DFT results

| Crystal | Symmetry | Case | Functional | Remark | Result |
|---|---|---|---|---|---|
| Ge–Ge bond-breaking reaction of NH4⁺/HF2⁻ with Ge(OH)3-GeH3, a cluster model for germanium, in water | - | with 3 additional explicit waters, etchant as a preformed complex at 1 M, direct adduct-free alternative to the lowest pathway located | r²SCAN-D4/SMD//B3LYP-D4 | this method missed its lab check; ωB97M-V's barriers for Ge and SiGe are far above those from measured etch rates | Δ‡G at 25 °C (greatest increase from the reactants or any preceding local minimum) 137.5 kJ mol⁻¹ |
| W at the coincidence interface of Ir(111) with bcc Ta(110) | - | most stable site, one solute atom per 0.77 nm², matched at 6:5 surface cells, rotated by 19.5°, Ta strained by 0.8% and -1.3% | r²SCAN | an idealized interface, with no sites tried inside the Ta | closest W-Ir separation at the solute atom 2.67 angstrom; net Bader charge of the W solute 1.35 e; V_Vor(W solute) 14.1 Å3 |
| GaInZnO4 | R3m | iridium replacing zinc (Ir(Zn)), modeled as ordered, 1 x 10^20 defects per cm^3 of charge +3, ignoring phonon scattering by free carriers, mean over all directions | PBEsol (partly with r²SCAN force constants) + T-matrix and Boltzmann transport | the same calculation in r2SCAN missed its lab check on dopants that give free carriers; the defect's scattering is probably a little low; the real, disordered material conducts heat much less well | kL (T = 300 K, boundary scattering length 20 nm) 4.03 W/(m K); kL (T = 300 K, boundary scattering length 100 nm) 6.25 W/(m K); kL (T = 300 K, boundary scattering length 1000 nm) 10.2 W/(m K) |
| the reaction SiH2I2* → SiH2I* + I* on Co/Si-terminated CoSi(100) precovered with 4.3 PF3 per nm² | - | 1.17 nm² cell | r²SCAN+rVV10//rev-vdW-DF2 | not checked against measurements; the slab's lower magnetic state isn't used | energy change of the surface reaction, each species adsorbed on its own -0.84 eV |
| the reaction CH3CH(CH3)OH* → CH3CH(CH2)OH* + H* on Mo(110) precovered with 10.7 O per nm² | - | 1.12 nm² cell | optB88-vdW//rev-vdW-DF2 | the same calculation in rev-vdW-DF2 missed its lab check on clean surfaces' barriers; the layer has a lower arrangement that the search missed; the barrier may be too high, as the path starts above the reactants' lowest state | reaction barrier measured from the adsorbed reactant 1.53 eV; ΔEa,app (covered − clean), with gas-phase reference states 0.38 eV |
| clean platinum (111) surface | - | ordered monolayer of the thiol C7H8S (R-SH → RS* + ½ H2, R = benzyl), 4.28 molecules per square nanometre, with 2 in the computational cell | r²SCAN+rVV10 on rev-vdW-DF2 geometries | this kind of calculation missed its lab check; such changes were mostly too negative | change in work function after coating (Δφ) -2.19 eV |
| cubic GaAs | - | complex formed by an arsenic vacancy defect and oxygen replacing arsenic (v(As)–O(As)), total spin moment of 1 μB in the -1 charge state and 0 μB in the -2 charge state, with a metastable structure in the -1 charge state | DD-r²SCAN | one charge is never the lowest (negative U); the same atoms are lower as another defect; such values missed their lab check | vertical photoionization energy for electron emission from charge state -2 0.66 eV; photon energy of vertical emission on hole capture at charge -2, if radiative 0.69 eV |
| 4H-SiC | - | complex formed by a silicon vacancy defect and boron replacing carbon (v(Si)–B(C)), Si at the h site, C at the k site, total moment 1 μB for q = +2 and 0 μB for q = +1, metastable geometry for q = +1 | HSE06 | it has rearranged away from the named sites; a lower state was found; one charge is never the lowest (negative U); the same atoms are lower as another defect; such values missed their lab check | lattice relaxation energy in charge state +2, starting from the relaxed structure of charge state +1 0.30 eV; Huang–Rhys factor in charge state +2, starting from the geometry of charge state +1 4.9; energy of the effective phonon mode at charge +2, 1D configuration coordinate for the +2/+1 transition 51 meV; lattice relaxation energy in charge state +1, starting from the relaxed structure of charge state +2 0.35 eV; Huang–Rhys factor in charge state +1, starting from the geometry of charge state +2 5.6; energy of the effective phonon mode at charge +1, 1D configuration coordinate for the +2/+1 transition 55 meV |